First-principles data

According to hybrid DFT (HSE06), an Al dopant on a Ge site paired with an Al dopant on a Ge site in rutile GeO$_{2}$ (#136) (charge 0, spin 1, about Cs symmetry, nucleus: Ge with 6 O at 1.83 to 1.97 Å, 1.97 Å from the atom with the most spin) (remark: the isotropic part lacks core polarization) has a ⁷³Ge A-tensor principal component with the smallest absolute value of 3.93 MHz, a principal HFCC A(⁷³Ge), intermediate in magnitude of 4.12 MHz and a ⁷³Ge principal hyperfine coupling constant (largest in magnitude) of 4.48 MHz.
According to hybrid DFT (HSE06), a Co substitutional in diamond-cubic Ge (#227) (at the measured lattice, charge 0, spin 1/2, about C3v symmetry, nucleus: Ge with 4 Ge at 2.44 to 2.45 Å, 4.01 Å from the atom with the most spin, mean of 3 alike) (remark: may be spin-contaminated; the isotropic part lacks core polarization) has a ⁷³Ge A-tensor principal component with the smallest absolute value of -13.1 MHz, a principal HFCC A(⁷³Ge), intermediate in magnitude of -14.2 MHz and a ⁷³Ge principal hyperfine coupling constant (largest in magnitude) of -16.5 MHz.